Computed values

Compound	Case	Theory	Remark	Result
SiCl$_2$ adsorbed on the Co/Si-terminated CoSi(100) surface	-	rev-vdW-DF2	-	d$_{min}$(Cl–Co), adsorbate Cl to surface Co 2.38 Å; d$_{min}$(Si–Co), adsorbate Si to surface Co 2.26 Å; d$_{min}$(Si_ads-Si_surf) 2.57 Å; length of the longest Cl-Si bond within the adsorbed species 2.27 Å
PCl$_3$ adsorption complex on clean Co(0001)	molecularly adsorbed at 1.19 per nm²	r2SCAN+rVV10	at best metastable, as a reacted form is lower in r2SCAN+rVV10	d$_{min}$(Cl_ads-Co_surf) 2.61 Å; d$_{min}$(P_ads-Co_surf) 2.04 Å; largest change in P-Cl bond length on adsorption 0.087 Å
SiHCl$_3$ adsorbed on the Co/Si-terminated CoSi$_2$(110) surface	-	rev-vdW-DF2	some starts fell apart, so it may be short-lived	d$_{min}$(Cl–Co), adsorbate Cl to surface Co 2.57 Å; length of the longest Cl-Si bond within the adsorbed species 2.09 Å; intra-adsorbate Si–H bond length 1.48 Å